Calculated properties

compound, system, method, remark, energy of the transition state with respect to the separated reactants (free molecule and glass) [eV]
amorphous-phase SiO2, "reaction Si-O + NH3 → Si-NH2 + H-O of one molecule with one Si-O bond, for cleavage of one 1.63 Å bond selected for a low transition-state energy, where the attacked Si has 4 O neighbors and the departing O has 2 Si neighbors, with an Si–O–Si angle of 143°", rev-vdW-DF2 on r2SCAN+rVV10 geometries, "barely checked against measurements; a learned potential made the glass; probably about 0.2 eV too low, to judge by coupled cluster on molecules", 0.39